Simulation summary

methylated amorphous SiO2 (a model of SiOCH), with 2.8 Si-CH3 and 1.4 OH per nm², imidazole adsorbed, 1.45 nm² cell; transition-state theory on r2SCAN+rVV10 (remark: not checked against measurements; one patch of a glass that a learned potential made; the slab may have a lower form); Arrhenius activation energy of molecular desorption (250 °C) 0.99 eV; log10 of the prefactor of molecular desorption in s⁻¹ (250 °C) 17.5; log10 of the rate constant of molecular desorption in s⁻¹ (150 °C) 5.8; log10 of the rate constant of molecular desorption in s⁻¹ (250 °C) 8.0; log10 of the rate constant of molecular desorption in s⁻¹ (350 °C) 9.5; log10 of the rate constant of molecular desorption in s⁻¹ (450 °C) 10.6